## orthorhombic Be2PN3 [Cmc2_1, #36]
DFT (r2SCAN) results
mean electron mass: 0.56 m_e